Task: estimate the r2SCAN result for Sr3Ce2ThN6 (#12).
Answer: avg. Bader vol. (Sr) 17.8 Å^3, avg. Bader vol. (Ce) 17.2 Å^3, avg. Bader vol. (Th) 19.3 Å^3 and avg. Bader vol. (N) 17.2 Å^3

Task: estimate the r2SCAN result for MgHfZrCu (#99).
Answer: avg. Bader vol. (Mg) 9.6 Å^3, avg. Bader vol. (Hf) 18.7 Å^3, avg. Bader vol. (Zr) 25.1 Å^3 and avg. Bader vol. (Cu) 24.1 Å^3

Task: estimate the r2SCAN+rVV10 result for RbCuCl4 (#15).
Answer: avg. Bader vol. (Rb) 26.4 Å^3, avg. Bader vol. (Cu) 11.0 Å^3 and avg. Bader vol. (Cl) 29.0 Å^3

Q: What does r2SCAN+U give for VSF3 (#14)?
A: The avg. Bader vol. (V) is 8.5 Å^3, the avg. Bader vol. (S) is 22.4 Å^3 and the avg. Bader vol. (F) is 14.4 Å^3.

Task: estimate the r2SCAN result for RbSeO2Cl (P21/m).
Answer: avg. Bader vol. (Rb) 27.8 Å^3, avg. Bader vol. (Se) 17.9 Å^3, avg. Bader vol. (Cl) 32.1 Å^3 and avg. Bader vol. (O) 19.7 Å^3

Q: What does r2SCAN give for LaCo5Ge3 (Cmcm)?
A: The avg. Bader vol. (La) is 21.4 Å^3, the avg. Bader vol. (Co) is 12.9 Å^3 and the avg. Bader vol. (Ge) is 16.7 Å^3.

Task: estimate the r2SCAN result for ordered K1.5Li0.5CdH4 (#164).
Answer: avg. Bader vol. (K) 21.5 Å^3, avg. Bader vol. (Li) 4.1 Å^3, avg. Bader vol. (Cd) 24.2 Å^3 and avg. Bader vol. (H) 13.3 Å^3

Q: What does r2SCAN give for Ca3Mg2Ag3 (#193)?
A: The avg. Bader vol. (Ca) is 17.0 Å^3, the avg. Bader vol. (Mg) is 9.6 Å^3 and the avg. Bader vol. (Ag) is 43.1 Å^3.